## CaCl2 in Fm-3m, cubic
DFT-PBEsol results
Poisson's ratio (Hill average): 0.347
longitudinal speed of sound in a polycrystal: 5.008 km/s
transverse speed of sound in a polycrystal: 2.424 km/s
elastic Debye temperature: 280.1 K

## Ta2RuCu in I4/mmm
DFT-r2SCAN results
remark: without LO-TO splitting
top optical phonon: 223 cm-1

## Pd3Cu3Sn2 in P-6m2
DFT-PBE results
theoretical band gap: 0.00 eV

## delafossite AgInO2, biaxial ε∥ = +3.6%, (0001) plane
AM05 results
energy relative to the unstrained cell: 20.47 meV/atom
mean in-plane stress, positive in tension: 5.696 GPa

## rock-salt KCl in Fm-3m, cubic, at 8 GPa
DFT (LDA) results
bulk modulus: 61 GPa
experiment: KCl (NaCl structure, Fm-3m) at ambient pressure: bulk modulus = 17.35 GPa (ultrasonic)

## PdCuSnSb in P3m1, trigonal, in the PdAuSnSb lattice
DFT-r2SCAN results
theoretical band gap: 0.00 eV

## alpha-quartz BeF2
B3LYP results
theoretical band gap: 10.90 eV

## rock-salt TlCl in Fm-3m
DFT-PBE results
theoretical band gap: 2.52 eV
experiment: TlCl (Pm-3m): band gap = 3.22 eV (indirect)